Relaxed structures from a DFT study of these cases:
- MoO2Br2 adsorbed on a full inhibitor layer of butanethiol (bound by BuSH → C4H9S* + ½ H2; 5.9 per nm²) on bare Mo(110)
- the reaction MoO2Br2 → MoO2Br* + Br* at a full inhibitor layer of butanethiol (bound by BuSH → C4H9S* + ½ H2; 5.9 per nm²) on bare Mo(110)
- the reaction [C4H9S]* + MoO2Br2 → Br* + [C4H9S]MoO2Br* at a full inhibitor layer of butanethiol (bound by BuSH → C4H9S* + ½ H2; 5.9 per nm²) on bare Mo(110)
- the reaction MoO2Br2 → MoOBr2* + O* at a full inhibitor layer of butanethiol (bound by BuSH → C4H9S* + ½ H2; 5.9 per nm²) on bare Mo(110)
- MoO2Br2 adsorbed on a full inhibitor layer of butanethiol (bound by BuSH → C4H9S* + ½ H2; 5.9 per nm²), less one molecule per cell, on bare Mo(110)
- the reaction MoO2Br2 → MoOBr2* + O* at a full inhibitor layer of butanethiol (bound by BuSH → C4H9S* + ½ H2; 5.9 per nm²), less one molecule per cell, on bare Mo(110)
- the reaction [C4H9S]* + MoO2Br2 → Br* + [C4H9S]MoO2Br at a full inhibitor layer of butanethiol (bound by BuSH → C4H9S* + ½ H2; 5.9 per nm²), less one molecule per cell, on bare Mo(110)

They can include metastable forms and reference structures, such as a clean host or a free molecule. Learned potentials proposed many of the starting structures, and made any amorphous part.

A slab (Br2C36H81Mo89O2S9), relaxed in r2SCAN+rVV10 with the first 44 atoms held:
219
Lattice="12.9631 0 0 -6.1003 11.8623 0 0 0 32.5" pbc="T T F"
Mo 6.482 0 6
Mo 9.15 0.539 6
Mo 11.819 1.078 6
Mo 1.525 1.618 6
Mo 4.194 2.157 6
Mo 6.863 2.696 6
Mo 9.532 3.235 6
Mo -0.762 3.774 6
Mo 1.906 4.314 6
Mo 4.575 4.853 6
Mo 7.244 5.392 6
Mo -3.05 5.931 6
Mo -0.381 6.47 6
Mo 2.288 7.01 6
Mo 4.957 7.549 6
Mo 7.625 8.088 6
Mo -2.669 8.627 6
Mo 0 9.166 6
Mo 2.669 9.706 6
Mo 5.338 10.245 6
Mo -4.957 10.784 6
Mo -2.288 11.323 6
Mo 0 0 8.223
Mo 2.669 0.539 8.223
Mo 5.338 1.078 8.223
Mo 8.007 1.618 8.223
Mo 10.676 2.157 8.223
Mo 0.381 2.696 8.223
Mo 3.05 3.235 8.223
Mo 5.719 3.774 8.223
Mo 8.388 4.314 8.223
Mo -1.906 4.853 8.223
Mo 0.763 5.392 8.223
Mo 3.431 5.931 8.223
Mo 6.1 6.47 8.223
Mo 8.769 7.01 8.223
Mo -1.525 7.549 8.223
Mo 1.144 8.088 8.223
Mo 3.813 8.627 8.223
Mo 6.482 9.166 8.223
Mo -3.813 9.706 8.223
Mo -1.144 10.245 8.223
Mo 1.525 10.784 8.223
Mo 4.194 11.323 8.223
Mo 11.795 1.097 10.424
Mo 1.544 1.607 10.444
Mo 6.837 2.719 10.436
Mo 1.886 4.343 10.444
Mo -3.056 5.948 10.44
Mo 7.608 8.097 10.438
Mo -2.657 8.617 10.444
Mo 2.652 9.714 10.426
Mo 5.348 10.224 10.438
Mo -4.95 10.785 10.45
Mo -2.304 11.339 10.423
Mo 0.394 11.843 10.432
Mo 9.145 0.539 10.451
Mo 4.181 2.162 10.466
Mo 9.545 3.239 10.489
Mo -0.773 3.773 10.473
Mo 4.561 4.853 10.455
Mo 7.244 5.38 10.451
Mo -0.405 6.474 10.466
Mo 2.292 6.997 10.453
Mo 4.969 7.542 10.465
Mo 0.013 9.166 10.458
Mo 6.851 11.854 12.545
Mo 5.334 1.042 12.578
Mo 7.967 1.592 12.558
Mo 0.378 2.669 12.575
Mo 3.078 3.205 12.616
Mo 6.108 6.47 12.597
Mo 8.793 6.976 12.583
Mo 1.168 8.078 12.588
Mo 3.833 8.606 12.575
Mo -3.777 9.682 12.559
Mo -1.128 10.24 12.565
Mo 4.211 11.276 12.562
Mo 5.763 3.772 12.679
Mo 8.371 4.325 12.654
Mo -1.881 4.829 12.687
Mo 0.836 5.383 12.658
Mo 3.433 5.919 12.695
Mo -1.502 7.534 12.691
Mo 6.511 9.18 12.732
Mo 1.538 10.787 12.747
Mo 2.624 0.493 12.767
Mo 10.615 2.083 12.753
S 9.161 0.581 14.374
S 3.963 1.86 14.402
S -1.031 3.338 14.403
S 0.184 9.479 14.421
S -4.902 10.91 14.377
S -2.834 6.562 14.544
S 5.183 7.962 14.45
S 7.144 3.747 14.706
S 2.184 5.182 14.687
H 7.342 6.029 15.546
H 2.365 7.414 15.637
H -2.682 8.703 15.626
H 5.113 9.903 15.809
H 0.091 11.328 15.885
H 1.017 0.746 15.995
C 7.078 5.071 16.001
C -2.873 7.701 16.02
H 8.996 2.194 16.077
H 4.007 3.497 16.078
H -0.886 4.966 16.078
C 2.114 6.436 16.055
C 5.065 8.847 16.088
C 0.071 10.257 16.107
C -5.052 11.524 16.126
C 9.042 1.105 16.152
C 3.925 2.413 16.174
C -1.044 3.892 16.167
H 6.038 5.12 16.339
H 1.071 6.46 16.387
H -3.908 7.654 16.37
H 4.056 8.632 16.448
H 8.065 0.753 16.49
H 2.922 2.18 16.538
H 10.905 3.72 16.533
H -0.926 10.001 16.472
H 6.93 11.189 16.47
H 11.128 0.865 16.582
H 5.982 1.97 16.577
H 0.984 3.341 16.56
H -2.973 11.319 16.61
H 9.046 4.694 16.737
H -0.876 7.378 16.72
H 7.11 8.655 16.7
H 2.134 10.055 16.661
H 4.078 6.055 16.819
C 10.163 0.647 17.056
C 5.012 1.864 17.075
C 0.01 3.271 17.057
C 8.02 4.676 17.126
C -1.902 7.29 17.102
C 6.11 8.464 17.11
C 1.145 9.852 17.091
C -3.946 11.1 17.068
H -0.198 2.21 17.221
C 3.041 6.002 17.176
H -3.984 10.019 17.227
H 4.018 11.425 17.199
H 4.856 0.798 17.264
H 6.056 7.39 17.312
H 1.097 8.774 17.272
H 7.818 3.638 17.414
H 2.851 4.948 17.408
H -2.054 6.236 17.353
H 8.136 6.594 18.097
H -1.954 9.177 18.144
H 2.072 1.051 18.211
H 10.14 2.441 18.243
H 5.172 3.702 18.173
H 0.249 5.073 18.197
H 3.048 7.877 18.236
H 5.96 10.318 18.189
H 1.021 11.687 18.197
C 10.067 1.36 18.408
C 5.017 2.639 18.395
C 0.049 4.013 18.395
C 7.932 5.553 18.368
C -2.055 8.113 18.376
C 5.918 9.246 18.409
C 0.975 10.613 18.406
C -4.081 11.837 18.401
C 2.89 6.817 18.455
H 6.903 5.535 18.748
H 9.071 1.19 18.831
H 1.859 6.731 18.818
H -3.07 7.98 18.766
H 4.908 9.059 18.79
H -0.031 10.427 18.797
H -5.082 11.654 18.808
H 7.068 2.197 18.949
H 4.027 2.568 18.859
H 2.08 3.451 18.898
H -0.936 3.972 18.871
H 12.123 1.005 18.988
H 9.925 5.103 19.1
H -0.024 7.889 19.101
H 7.956 9.059 19.126
H 3.02 10.379 19.088
H -2.028 11.568 19.051
H 4.886 6.449 19.216
C 11.121 0.928 19.416
C 6.069 2.17 19.39
C 1.091 3.472 19.362
C -1.048 7.717 19.442
C -3.041 11.454 19.444
C 8.892 5.107 19.46
C 6.936 8.907 19.488
C 2.003 10.257 19.47
C 3.848 6.37 19.55
H 5.878 1.147 19.72
H 0.846 2.458 19.683
H -1.139 6.654 19.678
H 4.872 11.754 19.728
H 8.668 4.091 19.795
H 3.665 5.33 19.831
H 6.851 7.866 19.806
H 1.891 9.223 19.803
H -3.157 10.418 19.767
H 2.975 0.225 20.329
H 11.095 1.56 20.305
H 6.081 2.807 20.277
H 1.152 4.094 20.256
H 8.857 5.761 20.333
H 1.9 10.899 20.347
H -1.194 8.272 20.37
H 6.801 9.536 20.37
H 3.74 6.979 20.451
O -1.512 4.134 21.309
Br 0.916 6.322 22.253
O -2.485 6.565 22.295
Mo -1.312 5.358 22.47
Br -1.404 4.414 24.694

A slab (Br2C36H81Mo89O2S9), relaxed in r2SCAN+rVV10 with the first 44 atoms held:
219
Lattice="12.9631 0 0 -6.1003 11.8623 0 0 0 32.5" pbc="T T F"
Mo 6.482 0 6
Mo 9.15 0.539 6
Mo 11.819 1.078 6
Mo 1.525 1.618 6
Mo 4.194 2.157 6
Mo 6.863 2.696 6
Mo 9.532 3.235 6
Mo -0.762 3.774 6
Mo 1.906 4.314 6
Mo 4.575 4.853 6
Mo 7.244 5.392 6
Mo -3.05 5.931 6
Mo -0.381 6.47 6
Mo 2.288 7.01 6
Mo 4.957 7.549 6
Mo 7.625 8.088 6
Mo -2.669 8.627 6
Mo 0 9.166 6
Mo 2.669 9.706 6
Mo 5.338 10.245 6
Mo -4.957 10.784 6
Mo -2.288 11.323 6
Mo 0 0 8.223
Mo 2.669 0.539 8.223
Mo 5.338 1.078 8.223
Mo 8.007 1.618 8.223
Mo 10.676 2.157 8.223
Mo 0.381 2.696 8.223
Mo 3.05 3.235 8.223
Mo 5.719 3.774 8.223
Mo 8.388 4.314 8.223
Mo -1.906 4.853 8.223
Mo 0.763 5.392 8.223
Mo 3.431 5.931 8.223
Mo 6.1 6.47 8.223
Mo 8.769 7.01 8.223
Mo -1.525 7.549 8.223
Mo 1.144 8.088 8.223
Mo 3.813 8.627 8.223
Mo 6.482 9.166 8.223
Mo -3.813 9.706 8.223
Mo -1.144 10.245 8.223
Mo 1.525 10.784 8.223
Mo 4.194 11.323 8.223
Mo 9.14 0.542 10.448
Mo 11.795 1.099 10.42
Mo 6.836 2.723 10.43
Mo 1.884 4.327 10.448
Mo 7.244 5.38 10.448
Mo 9.904 5.94 10.448
Mo 2.294 7.004 10.438
Mo 7.617 8.093 10.449
Mo -2.65 8.617 10.435
Mo 2.651 9.715 10.424
Mo 5.352 10.223 10.433
Mo -4.951 10.787 10.442
Mo -2.304 11.34 10.425
Mo 0.393 11.845 10.436
Mo 1.556 1.619 10.476
Mo 4.186 2.155 10.466
Mo 9.55 3.245 10.504
Mo -0.766 3.756 10.46
Mo 4.539 4.85 10.474
Mo -0.411 6.465 10.473
Mo 4.973 7.551 10.459
Mo 0.015 9.176 10.455
Mo 6.834 11.86 12.544
Mo 5.322 1.062 12.575
Mo 7.961 1.603 12.56
Mo 0.334 2.666 12.592
Mo 0.799 5.409 12.608
Mo 3.438 5.926 12.624
Mo 6.108 6.478 12.604
Mo 8.781 6.981 12.589
Mo -1.504 7.547 12.643
Mo 1.181 8.087 12.593
Mo 3.83 8.608 12.58
Mo -3.765 9.683 12.555
Mo -1.134 10.242 12.568
Mo 4.216 11.277 12.553
Mo 5.775 3.791 12.668
Mo 8.356 4.323 12.666
Mo 6.526 9.19 12.734
Mo 2.592 0.485 12.757
Mo 10.597 2.079 12.753
Mo 3.064 3.239 12.765
Mo -1.873 4.83 12.775
Mo 1.536 10.805 12.751
S -4.951 10.824 14.346
S 9.08 0.48 14.36
S 3.933 1.718 14.427
S -1.076 3.267 14.447
S 5.223 7.971 14.427
S 0.214 9.475 14.391
S 2.207 4.858 14.525
S -2.748 6.408 14.478
S 7.122 3.655 14.705
H 2.769 6.902 15.618
H 7.414 5.85 15.733
H -2.126 8.337 15.71
H 4.075 5.718 15.783
C 2.997 5.864 15.88
H 5.181 9.833 15.88
H 1.086 0.586 16.041
H -0.963 7.019 15.986
C -2.025 7.278 15.962
H 0.123 11.166 16.03
H 8.884 2.008 16.137
H 4.142 3.378 16.083
C 7.012 4.895 16.082
C 5.128 8.764 16.103
C 0.129 10.078 16.137
C -5.036 11.358 16.119
C 8.917 0.917 16.157
C 3.914 2.316 16.183
C -1.153 3.704 16.248
H -0.934 4.774 16.264
H 5.949 5.026 16.306
H 7.929 0.559 16.455
H 2.88 2.211 16.521
H 10.771 3.556 16.549
H 4.12 8.54 16.463
H -0.85 9.769 16.513
H -2.96 11.023 16.537
H 6.938 11.059 16.473
H 10.988 0.612 16.613
H 2.207 9.878 16.623
H 5.905 1.721 16.673
H 0.83 3.055 16.706
H 7.176 8.501 16.683
H 8.827 4.292 17.034
C 1.236 9.593 17.042
C -3.931 10.843 17.015
C 10.011 0.403 17.066
C 4.904 1.653 17.114
H -0.41 1.886 17.144
C -0.176 2.954 17.13
H 9.131 7.181 17.065
C 6.176 8.321 17.096
H 1.226 8.497 17.09
H -4.023 9.761 17.147
H 4.674 0.591 17.237
C -2.776 6.945 17.232
H 3.842 11.179 17.177
C 7.761 4.343 17.283
C 2.499 5.511 17.265
H 1.43 5.742 17.341
H 6.097 7.243 17.261
H 2.598 4.437 17.446
H -2.724 5.871 17.434
H 7.445 3.309 17.462
H 2.209 0.776 18.174
H 4.345 6.066 18.214
H -0.144 7.242 18.209
H 3.159 7.353 18.155
H -2.192 8.78 18.187
H 6.058 10.141 18.229
H 10.006 2.16 18.302
H 5.066 3.426 18.314
C 3.275 6.278 18.332
C 9.911 1.077 18.435
H 7.796 6.198 18.372
C -2.261 7.719 18.445
C 5.998 9.064 18.419
C 1.053 10.189 18.437
H 1.108 11.28 18.357
C -4.003 11.566 18.362
C 4.882 2.356 18.473
C -0.209 3.525 18.548
H -0.022 4.6 18.485
C 7.577 5.146 18.564
H 8.906 0.916 18.843
H 4.981 8.883 18.786
H 0.039 9.965 18.785
H -5.009 11.443 18.777
H 3.876 2.283 18.901
H 6.522 5.109 18.867
H 11.947 0.621 19.007
H -1.214 3.424 18.97
C -0.924 7.227 18.975
H -1.97 11.125 18.978
H 6.907 1.852 19.055
H 1.817 3.007 19.112
H 8.024 8.755 19.129
H 3.082 9.856 19.117
H -1.016 6.201 19.339
H -2.994 7.64 19.253
C 10.944 0.587 19.438
H 9.521 4.749 19.443
C -2.979 11.122 19.396
C 5.895 1.805 19.465
C 0.801 2.91 19.503
C 6.999 8.676 19.497
C 2.059 9.694 19.464
H 5.684 0.764 19.712
H 0.609 1.85 19.67
C 8.463 4.649 19.697
C 2.837 5.938 19.749
H 1.933 8.627 19.656
H 4.649 11.419 19.739
H 6.848 7.649 19.832
H -0.582 7.838 19.811
H -3.182 10.115 19.763
H 8.28 3.594 19.917
H 1.765 6.099 19.885
H 3.042 4.892 19.983
H 10.949 1.208 20.336
H -2.983 11.793 20.257
H 5.889 2.376 20.395
H 6.911 9.324 20.371
H 1.944 10.216 20.416
H 0.761 3.41 20.471
H 3.358 6.552 20.487
H 8.3 5.218 20.613
O -1.641 4.379 21.353
O -2.79 6.925 21.664
Mo -1.771 5.752 22.346
Br 0.442 6.692 22.718
Br -2.59 5.115 24.531

A slab (Br2C36H81Mo89O2S9, net moment 0.5 μB), relaxed in r2SCAN+rVV10 with the first 44 atoms held:
219
Lattice="12.9631 0 0 -6.1003 11.8623 0 0 0 32.5" pbc="T T F"
Mo 6.482 0 6
Mo 9.15 0.539 6
Mo 11.819 1.078 6
Mo 1.525 1.618 6
Mo 4.194 2.157 6
Mo 6.863 2.696 6
Mo 9.532 3.235 6
Mo -0.762 3.774 6
Mo 1.906 4.314 6
Mo 4.575 4.853 6
Mo 7.244 5.392 6
Mo -3.05 5.931 6
Mo -0.381 6.47 6
Mo 2.288 7.01 6
Mo 4.957 7.549 6
Mo 7.625 8.088 6
Mo -2.669 8.627 6
Mo 0 9.166 6
Mo 2.669 9.706 6
Mo 5.338 10.245 6
Mo -4.957 10.784 6
Mo -2.288 11.323 6
Mo 0 0 8.223
Mo 2.669 0.539 8.223
Mo 5.338 1.078 8.223
Mo 8.007 1.618 8.223
Mo 10.676 2.157 8.223
Mo 0.381 2.696 8.223
Mo 3.05 3.235 8.223
Mo 5.719 3.774 8.223
Mo 8.388 4.314 8.223
Mo -1.906 4.853 8.223
Mo 0.763 5.392 8.223
Mo 3.431 5.931 8.223
Mo 6.1 6.47 8.223
Mo 8.769 7.01 8.223
Mo -1.525 7.549 8.223
Mo 1.144 8.088 8.223
Mo 3.813 8.627 8.223
Mo 6.482 9.166 8.223
Mo -3.813 9.706 8.223
Mo -1.144 10.245 8.223
Mo 1.525 10.784 8.223
Mo 4.194 11.323 8.223
Mo 11.794 1.098 10.424
Mo 1.544 1.607 10.444
Mo 6.838 2.72 10.436
Mo 1.886 4.343 10.444
Mo -3.056 5.948 10.44
Mo 7.608 8.097 10.439
Mo -2.657 8.617 10.443
Mo 2.652 9.714 10.426
Mo 5.348 10.224 10.438
Mo -4.95 10.785 10.45
Mo -2.305 11.339 10.423
Mo 0.394 11.843 10.433
Mo 9.145 0.539 10.451
Mo 4.181 2.162 10.466
Mo 9.545 3.239 10.488
Mo -0.773 3.774 10.472
Mo 4.561 4.854 10.455
Mo 7.244 5.38 10.452
Mo -0.405 6.474 10.466
Mo 2.292 6.997 10.454
Mo 4.969 7.542 10.465
Mo 0.014 9.166 10.458
Mo 6.851 11.854 12.544
Mo 5.334 1.042 12.579
Mo 7.967 1.592 12.559
Mo 0.378 2.669 12.575
Mo 3.077 3.205 12.616
Mo 6.108 6.47 12.597
Mo 8.794 6.976 12.584
Mo 1.168 8.078 12.588
Mo 3.833 8.606 12.575
Mo -3.777 9.682 12.559
Mo -1.128 10.24 12.565
Mo 4.211 11.276 12.562
Mo 5.763 3.772 12.679
Mo 8.372 4.325 12.654
Mo -1.88 4.829 12.686
Mo 0.836 5.382 12.658
Mo 3.434 5.919 12.696
Mo -1.502 7.534 12.692
Mo 6.511 9.18 12.732
Mo 1.539 10.787 12.747
Mo 2.624 0.493 12.768
Mo 10.615 2.083 12.753
S 9.16 0.581 14.374
S 3.963 1.86 14.402
S -1.031 3.34 14.403
S 0.185 9.48 14.421
S -4.903 10.909 14.378
S -2.833 6.561 14.544
S 5.183 7.963 14.45
S 7.144 3.748 14.705
S 2.184 5.183 14.688
H 7.342 6.029 15.545
H 2.365 7.415 15.637
H -2.683 8.705 15.623
H 5.113 9.904 15.808
H 0.091 11.328 15.885
H 1.016 0.747 15.994
C 7.078 5.071 16
C -2.875 7.704 16.019
H 8.996 2.194 16.076
H 4.005 3.497 16.078
H -0.888 4.966 16.078
C 2.113 6.437 16.055
C 5.065 8.847 16.088
C 0.072 10.257 16.108
C -5.052 11.524 16.127
C 9.042 1.106 16.152
C 3.925 2.412 16.174
C -1.044 3.891 16.168
H 6.038 5.12 16.338
H 1.071 6.461 16.387
H -3.91 7.657 16.368
H 4.055 8.633 16.448
H 8.065 0.752 16.491
H 2.922 2.178 16.537
H 10.905 3.718 16.534
H -0.926 10.001 16.471
H 6.93 11.19 16.47
H 11.128 0.867 16.583
H 5.983 1.971 16.577
H 0.985 3.342 16.559
H -2.973 11.321 16.611
H 9.046 4.695 16.736
H -0.878 7.381 16.719
H 7.11 8.655 16.701
H 2.135 10.055 16.662
H 4.077 6.055 16.819
C 10.163 0.649 17.057
C 5.012 1.865 17.075
C 0.011 3.271 17.057
C 8.02 4.677 17.125
C -1.903 7.293 17.101
C 6.11 8.464 17.11
C 1.145 9.852 17.092
C -3.946 11.102 17.068
H -0.196 2.21 17.222
C 3.04 6.003 17.176
H -3.983 10.02 17.228
H 4.019 11.426 17.2
H 4.857 0.798 17.264
H 6.054 7.391 17.313
H 1.097 8.775 17.274
H 7.817 3.639 17.414
H 2.85 4.949 17.409
H -2.056 6.239 17.352
H 8.135 6.595 18.095
H -1.955 9.181 18.143
H 2.068 1.053 18.211
H 10.139 2.443 18.244
H 5.17 3.703 18.173
H 0.25 5.074 18.196
H 3.047 7.878 18.236
H 5.959 10.319 18.189
H 1.02 11.687 18.197
C 10.067 1.362 18.409
C 5.017 2.64 18.395
C 0.051 4.014 18.394
C 7.932 5.555 18.367
C -2.056 8.116 18.375
C 5.917 9.247 18.409
C 0.974 10.614 18.406
C -4.083 11.839 18.401
C 2.889 6.818 18.455
H 6.903 5.536 18.747
H 9.07 1.192 18.831
H 1.859 6.732 18.819
H -3.071 7.983 18.765
H 4.907 9.06 18.79
H -0.032 10.427 18.797
H -5.083 11.655 18.808
H 7.068 2.2 18.949
H 4.027 2.568 18.858
H 2.081 3.451 18.897
H -0.934 3.973 18.871
H 12.123 1.006 18.989
H 9.925 5.104 19.099
H -0.025 7.891 19.1
H 7.954 9.06 19.127
H 3.019 10.38 19.09
H -2.029 11.572 19.052
H 4.885 6.449 19.216
C 11.121 0.929 19.417
C 6.068 2.171 19.39
C 1.091 3.473 19.362
C -1.049 7.718 19.44
C -3.042 11.457 19.444
C 8.892 5.108 19.459
C 6.934 8.908 19.488
C 2.002 10.257 19.471
C 3.847 6.371 19.55
H 5.878 1.148 19.72
H 0.846 2.46 19.684
H -1.141 6.655 19.676
H 4.872 11.756 19.729
H 8.668 4.092 19.794
H 3.663 5.331 19.831
H 6.848 7.868 19.807
H 1.89 9.224 19.804
H -3.158 10.421 19.767
H 2.972 0.228 20.329
H 11.094 1.562 20.305
H 6.08 2.808 20.276
H 1.153 4.096 20.255
H 8.858 5.763 20.331
H 1.898 10.899 20.348
H -1.195 8.272 20.369
H 6.799 9.537 20.37
H 3.738 6.979 20.45
O -1.51 4.115 21.285
Br 0.919 6.308 22.241
O -2.488 6.56 22.278
Mo -1.318 5.345 22.446
Br -1.388 4.403 24.676

A slab (Br2C36H81Mo89O2S9), relaxed in r2SCAN+rVV10 with the first 44 atoms held:
219
Lattice="12.9631 0 0 -6.1003 11.8623 0 0 0 32.5" pbc="T T F"
Mo 6.482 0 6
Mo 9.15 0.539 6
Mo 11.819 1.078 6
Mo 1.525 1.618 6
Mo 4.194 2.157 6
Mo 6.863 2.696 6
Mo 9.532 3.235 6
Mo -0.762 3.774 6
Mo 1.906 4.314 6
Mo 4.575 4.853 6
Mo 7.244 5.392 6
Mo -3.05 5.931 6
Mo -0.381 6.47 6
Mo 2.288 7.01 6
Mo 4.957 7.549 6
Mo 7.625 8.088 6
Mo -2.669 8.627 6
Mo 0 9.166 6
Mo 2.669 9.706 6
Mo 5.338 10.245 6
Mo -4.957 10.784 6
Mo -2.288 11.323 6
Mo 0 0 8.223
Mo 2.669 0.539 8.223
Mo 5.338 1.078 8.223
Mo 8.007 1.618 8.223
Mo 10.676 2.157 8.223
Mo 0.381 2.696 8.223
Mo 3.05 3.235 8.223
Mo 5.719 3.774 8.223
Mo 8.388 4.314 8.223
Mo -1.906 4.853 8.223
Mo 0.763 5.392 8.223
Mo 3.431 5.931 8.223
Mo 6.1 6.47 8.223
Mo 8.769 7.01 8.223
Mo -1.525 7.549 8.223
Mo 1.144 8.088 8.223
Mo 3.813 8.627 8.223
Mo 6.482 9.166 8.223
Mo -3.813 9.706 8.223
Mo -1.144 10.245 8.223
Mo 1.525 10.784 8.223
Mo 4.194 11.323 8.223
Mo -0.355 6.453 10.331
Mo 9.153 0.543 10.42
Mo 11.815 1.107 10.433
Mo 4.184 2.14 10.446
Mo 6.822 2.714 10.406
Mo 4.507 4.867 10.434
Mo 7.266 5.378 10.443
Mo 9.89 5.895 10.45
Mo 4.977 7.548 10.429
Mo -2.675 8.654 10.405
Mo 2.651 9.724 10.403
Mo 5.372 10.224 10.418
Mo 1.545 1.634 10.487
Mo 9.548 3.246 10.525
Mo -0.766 3.765 10.517
Mo 1.926 4.321 10.464
Mo 2.3 7.018 10.483
Mo 7.639 8.112 10.455
Mo 0.016 9.176 10.474
Mo -4.96 10.777 10.462
Mo -2.278 11.315 10.529
Mo 0.368 11.851 10.516
Mo -1.421 7.375 12.397
Mo 8.037 1.631 12.542
Mo 5.673 3.78 12.51
Mo 6.136 6.451 12.524
Mo 3.868 8.654 12.531
Mo 4.252 11.261 12.501
Mo 2.626 0.556 12.629
Mo 0.324 2.672 12.62
Mo 0.757 5.515 12.644
Mo 8.841 6.976 12.594
Mo -6.063 11.822 12.571
Mo 3.482 6.047 12.721
Mo 1.185 8.224 12.652
Mo 6.49 9.121 12.747
Mo 1.594 10.833 12.705
Mo 5.415 1.129 12.795
Mo 10.652 2.06 12.759
Mo 3.034 3.222 12.796
Mo 8.255 4.251 12.783
Mo -3.745 9.541 12.822
Mo -1.139 10.203 12.77
Mo -1.944 4.766 12.93
O -0.774 6.179 13.999
S 9.276 0.521 14.32
S 2.22 4.876 14.408
S 5.016 7.624 14.37
O -2.361 9.556 14.366
S -5.356 10.509 14.438
S 6.704 2.943 14.489
S 9.198 5.627 14.528
S -0.058 11.416 14.545
S -1.128 3.165 14.564
Mo -1.035 8.194 14.608
S 3.322 1.663 14.677
Br 1.415 8.44 15.262
H 4.879 3.628 15.898
H 7.371 6.263 15.877
H 1.418 0.889 15.961
H 1.566 2.637 16
H 0.956 6.06 15.981
H 7.825 0.841 16.141
C 8.914 0.789 16.112
C 2.119 1.708 16.108
C 5.958 3.647 16.066
H 6.287 4.686 16.083
C 1.515 5.132 16.089
C 8.438 6.247 16.1
H 8.8 7.275 16.137
C 4.533 7.989 16.135
H 4.419 9.076 16.141
H -1.825 10.801 16.054
H 10.163 3.582 16.192
H 0.785 4.333 16.219
H 3.536 7.563 16.215
C 7.135 10.464 16.229
C -0.885 11.333 16.209
H 9.304 1.785 16.324
C -1.713 3.563 16.278
H 6.357 9.707 16.303
H 4.99 0.521 16.381
H -1.375 4.588 16.45
H 6.678 11.441 16.411
H 3.42 5.677 16.949
H -4.183 9.258 16.94
H 2.878 10.649 16.896
H 4.424 11.486 16.959
H 11.394 1.583 17.067
Br -1.531 7.556 17.13
H -3.935 10.976 17.106
C 3.344 11.621 17.088
H 6.433 7.828 17.155
H 0.155 9.702 17.159
C -4.692 10.194 17.193
H 5.948 1.884 17.3
H -0.141 2.548 17.314
C -1.23 2.589 17.33
H 7.455 2.763 17.335
C 6.369 2.894 17.316
C 2.48 5.21 17.253
H 5.411 6.41 17.303
C 5.397 7.505 17.277
C -0.075 10.749 17.343
C 2.852 1.629 17.439
H 3.666 2.361 17.442
H 8.35 4.529 17.408
H 9.872 5.416 17.441
C 8.791 5.528 17.382
H 0.874 11.274 17.433
H 3.331 0.655 17.545
H 2.742 4.207 17.593
H 1.889 7.071 18.153
H 0.756 5.795 18.399
C 1.825 6.004 18.388
C 9.144 0.237 18.513
H 8.694 7.371 18.452
H 4.862 9.156 18.516
H -1.824 10.366 18.492
H 8.063 0.339 18.643
H 9.542 1.244 18.625
H 1.453 2.824 18.551
C 5.941 3.597 18.601
H 4.856 3.753 18.596
H 6.385 4.594 18.626
C 8.334 6.347 18.585
H 7.248 6.4 18.593
H 3.737 7.834 18.589
C 4.805 8.067 18.574
C 7.72 10.128 18.616
H 1.173 1.104 18.684
C 1.963 1.863 18.656
C 11.258 2.944 18.745
H 10.176 3.122 18.728
H 7.021 9.294 18.664
C -0.85 10.833 18.652
H -1.183 5.058 18.782
H 7.121 11.026 18.812
H 5.063 0.02 18.909
H 11.417 2.072 19.389
C -1.021 4.15 19.366
H 0.054 3.988 19.451
H -3.538 9.116 19.505
H 0.035 9.082 19.546
H 4.689 11.132 19.549
H 3.182 10.21 19.577
C 3.601 11.218 19.62
H 3.505 5.788 19.75
C -4.193 9.968 19.704
C 6.356 2.822 19.845
C 2.418 5.702 19.755
C -0.141 10.13 19.8
H -3.561 10.854 19.776
H 5.888 1.835 19.871
H 7.439 2.67 19.862
C 8.829 5.811 19.918
C 5.43 7.599 19.884
C 2.739 1.86 19.967
H 3.467 2.673 19.991
H 8.576 4.754 20.045
H 9.912 5.909 19.991
H 5.455 6.509 19.955
H 6.454 7.952 20.008
H 0.823 10.594 20.019
H 3.289 0.928 20.107
H 2.177 4.683 20.066
H -1.402 4.333 20.372
H 2.032 6.381 20.518
H 3.365 11.635 20.601
H 4.846 7.97 20.73
H -4.662 9.816 20.679
H -0.739 10.158 20.715
H 2.072 1.985 20.823
H 6.077 3.349 20.76
H 8.386 6.36 20.752
